| compound | case | functional | remark | result |
|---|---|---|---|---|
| defect complex of an oxygen vacancy and an added hydrogen atom near the a-Al$_2$O$_3$/a-InGaZnO$_4$ heterointerface | 0.7 Å into the amorphous InGaZnO4 from interface 2 | r2SCAN | one site in one model; the passivant doesn't stay bonded at the defect; this method missed its lab check | d(O-H), q = +3 0.969 Å; ω$_e$ of the O-H stretch, charge state +3 3694 cm^-1; anharmonic O-H stretch LVM frequency, charge state +3 3514 cm^-1; harmonic ν̃(O–D) for defect charge +3 2689 cm^-1; anharmonic ν(O-D), q = +3 2593 cm^-1 |
| Mg on Ga's site with added H near the interface of amorphous SiO2 on amorphous InGaZnO4 (model 2) | 3.9 Å into the amorphous InGaZnO4 from interface 1 | r2SCAN | one site in one model; this method missed its lab check | d(O-H), q = 0 0.974 Å; ω$_e$ of the O-H stretch, charge state 0 3603 cm^-1; anharmonic O-H stretch LVM frequency, charge state 0 3410 cm^-1; harmonic ν̃(O–D) for defect charge 0 2623 cm^-1; anharmonic ν(O-D), q = 0 2520 cm^-1 |